Simulation summary

When SSi3TaZr in Cmcm, #63 is calculated with r²SCAN, the net spin moment is 0.00 μB/atom. When C4N2O2Zr7 in P-3m1, #164 is calculated with r²SCAN, the net spin moment is 0.00 μB/atom. We ran r²SCAN on Sc2Nb5Ga3Al20 in Cmmm and found that its net spin moment is 0.00 μB/atom. When Cu5LiNaSi5Sr2Th2 in R3m, #160 is calculated with r2SCAN+rVV10, the net spin moment is 0.00 μB/atom. When O6SbSr2Y in Fm-3m, #225 is calculated with r2SCANh, the net spin moment is 0.00 μB/atom. We ran r²SCAN on α-sodium hexafluoroarsenate and found that its net spin moment is 0.00 μB/atom. We ran r²SCAN on Au2As3 in C2/m and found that its net spin moment is 0.00 μB/atom. We ran r²SCAN on NdO4U in I41/amd, #141 (remark: 4f moments left out) and found that its net spin moment is 0.17 μB/atom. When Ba3LaO12Ru2Ta2 in Pn-3m, #224 is calculated with r²SCAN, the net spin moment is 0.05 μB/atom. We ran r²SCAN on AlCaO6SbSr in Pc, #7 and found that its net spin moment is 0.00 μB/atom. When CsO5Sc3 in P21/m, #11 is calculated with r²SCAN, the net spin moment is 0.00 μB/atom. We ran r²SCAN on Ni2Pd4Cu3In3 in P-1 and found that its net spin moment is 0.00 μB/atom. We ran r²SCAN on AgCdIn2O12V3 in C2/c, #15 and found that its net spin moment is 0.00 μB/atom. We ran r²SCAN on Ti4Ir2N3 in R-3m and found that its net spin moment is 0.00 μB/atom. We ran r2SCANh on In17Li3N18 in Cm, #8 and found that its net spin moment is 0.00 μB/atom. When KLa12O24Sn2V in R3, #146 is calculated with r²SCAN, the net spin moment is 0.00 μB/atom. When Ga2MgRh in P21/c, #14 is calculated with r²SCAN, the net spin moment is 0.00 μB/atom. We ran r2SCAN+U+rVV10 on CoHO3P in R-3, #148 (remark: the magnetic order is undecided) and found that its net spin moment is 0.00 μB/atom. We ran r²SCAN on Al7Co6Mn2Pb in P4/nmm, #129 and found that its net spin moment is 0.00 μB/atom. When Au2NbOs2Ti2 in I4/mmm, #139 is calculated with r²SCAN, the net spin moment is 0.00 μB/atom. When y-yttrium pyrosilicate is calculated with r2SCAN+rVV10, the net spin moment is 0.00 μB/atom. When AgBi2Te4 in R-3m is calculated with LDA, the net spin moment is 0.00 μB/atom. When PbCu16Cd8Si7Te32 in P-42m is calculated with HSEsol, the net spin moment is 0.00 μB/atom. When PbV2O7 in P63/m is calculated with r2SCAN+U, the net spin moment is 0.00 μB/atom.